Simulation summary

Task: estimate the r2SCAN meta-GGA result for CaZrGa (P4/nmm).
Answer: E<sub>f</sub> -0.36 eV per atom

Q: What does HSE06 hybrid DFT give for Mg2ZrTi (P4mm)?
A: The E<sub>f</sub> is 0.02 eV per atom.

Q: What does PET-OMAD-S (machine-learned potential) give for NaZnP (P-6m2)?
A: The E<sub>f</sub> is -0.38 eV per atom.

Q: What does MACE-MPA-0 (machine-learned potential) give for IrB<sub>2</sub> (Pmmn) (remark: doubtful: it relaxed to a cell whose proportions differ from the given one's by over 8%)?
A: The E<sub>f</sub> is -0.14 eV per atom.

Task: estimate the LAK result for AlAsTe<sub>2</sub> (R3m) (remark: doubtful: it includes the strain energy of another functional's geometry).
Answer: E<sub>f</sub> 0.25 eV per atom

Task: estimate the TM result for CaRhP (I4<sub>1</sub>md).
Answer: E<sub>f</sub> -0.93 eV per atom

Q: What does WC give for SrCuYSe<sub>3</sub> (P2<sub>1</sub>/m) (remark: doubtful: it includes the strain energy of another functional's geometry)?
A: The E<sub>f</sub> is -1.63 eV per atom.

Task: estimate the r²SCAN+SOC result for La<sub>2</sub>AsTe (R-3m).
Answer: E<sub>f</sub> -1.91 eV per atom

Task: estimate the HSE06 hybrid DFT result for VSn<sub>2</sub>Se<sub>4</sub>Te<sub>2</sub> (C2/m) (remark: not the ground state; doubtful: it includes the strain energy of another functional's geometry).
Answer: E<sub>f</sub> -0.40 eV per atom

Q: What does HSE06 hybrid DFT give for W<sub>2</sub>Mo<sub>4</sub>RuCu (Pmmm) (remark: doubtful: it includes the strain energy of another functional's geometry)?
A: The E<sub>f</sub> is 0.21 eV per atom.

Task: estimate the vdW-DF-cx result for Rh<sub>3</sub>AsP (I2<sub>1</sub>2<sub>1</sub>2<sub>1</sub>) (remark: doubtful: it includes the strain energy of another functional's geometry).
Answer: E<sub>f</sub> -0.49 eV per atom

Task: estimate the DFT-LDA result for Ba<sub>2</sub>CaZnO<sub>4</sub> (Cmmm).
Answer: E<sub>f</sub> -2.48 eV per atom

Task: estimate the SCAN+rVV10 result for K<sub>2</sub>GeAs<sub>2</sub> (Ibam) (remark: doubtful: it includes the strain energy of another functional's geometry).
Answer: E<sub>f</sub> -0.48 eV per atom

Q: What does r2SCAN meta-GGA give for ordered InP<sub>0.5</sub>As<sub>0.5</sub> (P3m1)?
A: The E<sub>f</sub> is -0.37 eV per atom.

Task: estimate the r2SCAN meta-GGA result for In<sub>3</sub>N<sub>2</sub>As (P6<sub>3</sub>mc).
Answer: E<sub>f</sub> 0.01 eV per atom

Q: What does AM05 give for MgY<sub>3</sub>C (Pm-3m)?
A: The E<sub>f</sub> is -0.22 eV per atom.

Q: What does r2SCAN meta-GGA give for Mg4HgZnO6 (P-3m1)?
A: The E<sub>f</sub> is -2.28 eV per atom.

Task: estimate the DFT (PBEsol) result for GaAl2P3 (Pmn21).
Answer: E<sub>f</sub> -0.52 eV per atom

Task: estimate the r2SCAN meta-GGA result for ordered Ga<sub>0.5</sub>In<sub>0.5</sub>S (R-3m).
Answer: E<sub>f</sub> -0.53 eV per atom

Task: estimate the DFT (PBEsol) result for ordered Cd<sub>0.25</sub>Zn<sub>0.75</sub>Se (Pm).
Answer: E<sub>f</sub> -0.63 eV per atom

Task: estimate the HSE06 hybrid DFT result for Mg<sub>2</sub>Zn<sub>4</sub>Se<sub>3</sub>S<sub>2</sub>Te (P1).
Answer: E<sub>f</sub> -1.03 eV per atom

Task: estimate the DFT (PBEsol) result for ordered Sr<sub>0.8</sub>Ca<sub>0.2</sub>S (I4/mmm).
Answer: E<sub>f</sub> -2.20 eV per atom

Q: What does r2SCAN meta-GGA give for ZrPd<sub>2</sub>Au (I4/mmm)?
A: The E<sub>f</sub> is -0.76 eV per atom.

Q: What does DFT (PBEsol) give for AgCuZnPbTe<sub>4</sub> (I-4)?
A: The E<sub>f</sub> is -0.11 eV per atom.